DFT results

Calculations on NaYAsBr [R3m] with r²SCAN+rVV10 (remark: doubtful: it includes the strain energy of another functional's geometry) yield an enthalpy of formation of -1.60 eV/atom.
With DFT-LDA, we obtain for Cd6Te7Zn [No. 8] (remark: doubtful: it includes the strain energy of another functional's geometry) an enthalpy of formation of -0.33 eV/atom.
Calculations on Al2GaInN6Sc2 [No. 5] with DFT (PBE) yield an enthalpy of formation of -0.87 eV/atom.
Calculations on Al4AsP3 [No. 160] with DFT (PBEsol) yield an enthalpy of formation of -0.53 eV/atom.